Simulation summary

* Hf2IrCo3 [R-3m]: LDA average DOS within approximately ±0.2 eV of the Fermi level 1.302 states/eV per atom, electron spin polarization in an energy window around EF -29.17 %, maximum local spin moment 0.867 Bohr magnetons
* BaPdZn2In [Imm2], at 2 GPa: vdW-DF-cx average DOS within approximately ±0.2 eV of the Fermi level 0.540 states/eV per atom
* BeAlB [F-43m]: r2SCAN+SOC average DOS within approximately ±0.2 eV of the Fermi level 0.017 states/eV per atom
* NiAs-type PtSn [P63/mmc], -0.8% biaxial strain in the (11-20) plane: HSE average DOS within approximately ±0.2 eV of the Fermi level 0.297 states/eV per atom, average Fermi velocity 12.71 10⁵ m/s, elastic strain energy 1.543 meV per atom, average in-plane stress (σxx + σyy)/2 (tensile > 0) -1.741 GPa
* molybdenum triboride (MoB3) [R-3m], +2.4% biaxial strain in (0001), no Poisson relaxation: SCAN+rVV10 average DOS within approximately ±0.2 eV of the Fermi level 0.111 states/eV per atom, elastic strain energy 22.80 meV per atom, average in-plane stress (σxx + σyy)/2 (tensile > 0) 15.99 GPa
* Pt2PdZn4 [I4/mmm]: HSE average DOS within approximately ±0.2 eV of the Fermi level 0.152 states/eV per atom
* Ba2TaSnO6 [Fm-3m]: LDA average DOS within approximately ±0.2 eV of the Fermi level 0.198 states/eV per atom
* CaYIrRh3 [R3m]: GGA-PBEsol average DOS within approximately ±0.2 eV of the Fermi level 0.838 states/eV per atom